Computed values

According to r2SCAN, defect complex of an oxygen vacancy and an added hydrogen atom near the a-SiO2/a-InGaZnO4 heterointerface (model 2) (0.5 Å from interface 2 on the amorphous SiO2 side) (remark: one site in one model; includes a wider rearrangement of the stack; the passivant doesn't stay bonded at the defect; binding against interstitial H probably comes from the glass's unlike sites, not an attraction; its depth differs with its charge; not checked against measurements) has an EB, positive when bound, relative to interstitial H 5.0 Å deep in amorphous SiO2, EF at the centre of the amorphous InGaZnO4 gap of 0.69 eV.